DFT results

Crystal  Space group  Case  Functional  Magnetic moment [μB per atom]  lab value
LaFeO3  R-3c  at 8 GPa  PBE  0.54  LaFeO3 (orthorhombic perovskite, Pnma) at ambient pressure: saturation moment per atom = 0.0088 μB (single crystal, in a saturating field, weak ferromagnetic moment of canted antiferromagnet, bulk)
MoZrTaSe6  -  sheet  LDA  0.00  -